First-principles data

According to ωB97M-V//ωB97X-D3(BJ), the gas-phase dissociative electron attachment e⁻ + Mg(NH2)(NHtBu) → Mg(NH2) + NHtBu⁻ (remark: not checked against measurements) has a thermochemical threshold Eth(0 K) of 2.67 eV. At the CCSD(T)//ωB97X-D3(BJ) level, the gas-phase dissociative electron attachment e⁻ + BMe3(NMe3) → BMe2(NMe3) + CH3⁻ (remark: not checked against measurements) shows a thermochemical threshold Eth(0 K) of 3.99 eV. At the PBE0-D3(BJ)//ωB97X-D3(BJ) level, the gas-phase ion-pair formation e⁻ + NbF4(OiPr) → NbF3(OiPr)⁺ + F⁻ + e⁻ (remark: not checked against measurements) shows a thermochemical threshold Eth(0 K) of 8.87 eV. According to r2SCAN-D4//ωB97X-D3(BJ), the gas-phase dissociative electron attachment e⁻ + PdMe2(PMe3) → PdMe(PMe3)⁻ + CH3 (remark: not checked against measurements) has a thermochemical threshold Eth(0 K) of 0.54 eV. At the B2GP-PLYP-D3(BJ)//ωB97X-D3(BJ) level, the gas-phase dissociative electron attachment e⁻ + Co(CO)(NO)(thf) → Co(CO)(thf) + NO⁻ (thf: tetrahydrofuran) (remark: not checked against measurements; spin-contaminated; an electronic state is unsure) shows a thermochemical threshold Eth(0 K) of 1.47 eV. At the PBE0-D3(BJ)//ωB97X-D3(BJ) level, the gas-phase dissociative electron attachment e⁻ + P(OH)(OiPr)2 → P(OiPr)2 + OH⁻ (remark: not checked against measurements) shows a thermochemical threshold Eth(0 K) of 2.71 eV. At the r2SCAN-D4//ωB97X-D3(BJ) level, the gas-phase dissociative electron attachment e⁻ + Mg(NHMe)(NEtMe) → Mg(NHMe) + NEtMe⁻ (remark: not checked against measurements) shows a thermochemical threshold Eth(0 K) of 2.16 eV. According to r2SCAN-D4//ωB97X-D3(BJ), the gas-phase dissociative ionization e⁻ + CrO2(OH)(OtBu) → CrO2(OH)⁺ + OtBu + 2 e⁻ (remark: not checked against measurements) has a thermochemical threshold Eth(0 K) of 13.49 eV.